Simulation summary

Task: estimate the DFT (PBEsol) result for Rb2MgMnF6 in Fm-3m (no spin).
Answer: cell volume per atom 13 Å^3/atom